Calculated properties

Q: What does DFT (r2SCAN) give for the (110) face of TiMoNi4 in C2/m (film 10.1 angstroms in thickness) (remark: doubtful: it includes the strain energy of another functional's geometry)?
A: The γ_surf is 2.79 J/m2.

Task: estimate the DFT-PBEsol result for the (100) face of MoGeSi in I4mm (film 11.4 angstroms in thickness).
Answer: γ_surf 2.58 J/m2

Q: What does DFT-PBE give for the (11-20) face of PdNi2 in P-3m1 (film 4.0 angstroms in thickness)?
A: The γ_surf is 1.81 J/m2.

Q: What does revPBE give for the (100) face of ordered GaAs0.2Sb0.8 in I-4m2 (film 8.7 angstroms in thickness) (remark: doubtful: it includes the strain energy of another functional's geometry)?
A: The γ_surf is 0.39 J/m2.

Task: estimate the rigid-ion Morse (force field) result for the (0001) face of α-aluminum oxide (film 4.3 angstroms in thickness).
Answer: γ_surf 2.81 J/m2
Experimentally, Al2O3 (R-3c) has a mean surface energy of 1 J/m² (from equilibrium with liquid nickel, sessile drop).

Q: What does PET-OMat-S (machine-learned potential) give for the (100) face of V2Al5 in P4/mbm (film 4.5 angstroms in thickness)?
A: The γ_surf is 1.92 J/m2.

Q: What does rigid-ion Morse (force field) give for the (100) face of zinc metastannate in C2/m (film 12.6 angstroms in thickness)?
A: The γ_surf is 1.03 J/m2.

Task: estimate the DFT-PBE result for the (11-20) face of AuAg in R-3m (film 7.3 angstroms in thickness).
Answer: γ_surf 0.89 J/m2

Task: estimate the AM05 result for the (0001) face of ordered W0.8Mo0.2 in R-3m (film 4.5 angstroms in thickness) (remark: doubtful: it includes the strain energy of another functional's geometry).
Answer: γ_surf 4.09 J/m2

Q: What does DFT-PBE give for the (110) surface of zinc-blende GaSb in F-43m (8.8 Å film)?
A: The γ_surf is 0.44 J/m2.

Task: estimate the PET-OMAD-S (machine-learned potential) result for the (0001) face of hcp elemental silver in P63/mmc (film 12.1 angstroms in thickness).
Answer: γ_surf 0.97 J/m2
Experiment gives Ag (Fm-3m) a mean surface energy of 1.13 J/m².

Q: What does DFT-PBE give for the (11-20) face of BaSrHgAs2 in P3m1 (film 4.6 angstroms in thickness) (remark: doubtful: it includes the strain energy of another functional's geometry)?
A: The γ_surf is 0.40 J/m2.

Q: What does PET-OMat-S (machine-learned potential) give for the (001) face of AgAl in I41/amd (film 8.4 angstroms in thickness)?
A: The γ_surf is 0.92 J/m2.

Task: estimate the EAM (force field) result for the (0001) face of Pt2Ni in P-3m1 (film 12.9 angstroms in thickness).
Answer: γ_surf 2.46 J/m2

Task: estimate the DFT-PBE result for the (11-20) surface of HgZnSeTe in R3m (6.6 Å film).
Answer: γ_surf 0.12 J/m2

Task: estimate the DFT (LDA) result for the (010) surface of Mo2NiB2 in Immm (6.7 Å film).
Answer: γ_surf 3.57 J/m2